Task: estimate the PBEsol result for AlGa₂B₂P₅ (R3m, No. 160) (at 1.5 GPa).
Answer: calculated energy band gap 0.53 eV

Q: What does HSE06 give for AgBiSTe (R3m)?
A: The calculated energy band gap is 1.06 eV.

Task: estimate the rev-vdW-DF2 result for TlGaSSe (R3m) (remark: doubtful: the gap is so narrow that the bands may be crossed or inverted).
Answer: calculated energy band gap 0.05 eV

Task: estimate the LDA result for Zn₃Se₂Te (Pmm2, No. 25).
Answer: calculated energy band gap 0.87 eV

Task: estimate the HSE06 result for monoclinic AlNbO₄.
Answer: calculated energy band gap 5.13 eV

Task: estimate the HISS+SOC result for the Ru-Pt-Cu-Al compound RuPtCuAl₃ (Amm2, No. 38).
Answer: calculated energy band gap 0.00 eV

Task: estimate the LDA result for TiAs2S6 (R3) (-1.5% biaxial strain in the (0001) plane).
Answer: calculated energy band gap 1.16 eV

Q: What does LDA give for the Ag-Al compound Ag₃Al₅ (Fmm2, No. 42)?
A: The calculated energy band gap is 0.00 eV.

Task: estimate the LDA result for CsCu3SSe (P3m1).
Answer: calculated energy band gap 1.34 eV

Q: What does DD-RSH-CAM give for LuSc₂AlO₆ (lutetium scandium aluminum oxide) (R3, No. 146)?
A: The calculated energy band gap is 8.07 eV.

Q: What does optB88-vdW give for ZrTi3Si4 (Pm)?
A: The calculated energy band gap is 0.00 eV.

Task: estimate the HSE06 result for the Ta-Mo-Au compound TaMoAu₂ (Cmmm, No. 65).
Answer: calculated energy band gap 0.00 eV